Formula  Method  Result
Ru on Mo's site in free-standing monolayer 2H-MoTe2  DFT-HSE06  stable defect charge q (E_F = midgap) 0.00 e; maximum stable defect charge q_max 1 e; lowest stable charge state -1 e
iron substituting for tungsten next to one hydrogen adatom in free-standing monolayer 2H-WSe2  rev-vdW-DF2  stable defect charge q (E_F = midgap) 0.00 e